Simulation summary

## monoclinic CaPb₂SnTe₄ (P2/m), neutral Sn_Te (next to 1 Ca, 3 Pb and 2 Sn), 32-atom cell, from the pure elements
r2SCAN results
E_form: 2.43 eV

## MoCu3Te4 (P-43m), neutral Cu interstitial, 32-atom cell, from the pure elements
PET-MAD-S 1.6 (machine-learned potential) results
E_form: 0.50 eV